Computed values

PBEsol on HSE06 geometries predicts that the tellurium-aluminum pair (Te_Si–Al_Si) in elemental silicon (Si) (charge 0, spin 1/2, about C3v symmetry, nucleus: Si with 4 Si at 2.35 to 2.36 Å, 3.64 Å from the atom with the most spin, mean of 6 alike) (remark: the cell is far too small for this state; the isotropic part lacks core polarization) has a Fermi-contact hyperfine coupling a for silicon-29 of -8.80 MHz and a silicon-29 dipolar hyperfine coupling constant (A∥ − A_iso)/2 of -0.38 MHz.
one-shot HSE06 on r2SCAN+rVV10 orbitals and geometries gives a free-standing (-111) film of 6 cation layers cut from monoclinic (P21/c) Hf0.5Zr0.5O2 (Hf and Zr in alternate planes, with 2 H2O taken up on each face per 44 Å² cell) (remark: the same calculation in r2SCAN+rVV10 missed its lab check) a surface energy (mean of both faces, relative to the crystal and free H2O at 0 K) of 0.2 J/m² and an average adsorption energy E_ads per H2O molecule, referenced to the clean slab (negative if favourable) of -1.182 eV.
ωB97X-D3(BJ) predicts that the post-reaction complex of the gas-phase protolysis AlCl2F + HF → AlClF2 + HCl (spin-zero state) has a length of the Al–Cl bond that is cleaved in the reaction of 2.48 Å, a Mayer bond order of the Al–Cl bond broken in the reaction of 0.42, a length of the H–F bond that is cleaved in the reaction of 2.50 Å, a Mayer bond order of the H–F bond broken in the reaction of 0.00, a separation of the aluminum and fluorine atoms between which the reaction forms a bond of 1.66 Å and a MBO of the Al–F bond that forms in the reaction of 1.07.
ωB97M-V//ωB97X-D3(BJ) gives the gas-phase oxidative addition Ru(Me-amd)2(CO) + N2H4 → Ru(Me-amd)2(NH2)2(CO) (Me-amd: N,N'-dimethylacetamidinate) (remark: this method missed its lab check on transition metals' reaction enthalpies; a species has a lower, rearranged form) an enthalpy change of the reaction at 298 K of 2.7 kJ mol⁻¹, a ΔG_r at 1 bar and 100 °C of 77.6 kJ mol⁻¹, a ΔG_r at 1 bar and 200 °C of 95.4 kJ mol⁻¹, a ΔG_r at 1 bar and 300 °C of 112.4 kJ mol⁻¹ and a ΔG_r at 1 bar and 400 °C of 128.8 kJ mol⁻¹.